Calculated properties

Formula  Space group  System  Theory  Result
F5 Ga1 Sn1  No. 71  -  DFT (r2SCAN)  calculated band-gap energy 3.40 eV
Ga1 N8 Sc1 Y6  No. 10  (001) plane strained biaxially by -1.5%  MACE-MPA-0 (machine-learned potential)  average volume per atom 13.5 A^3/atom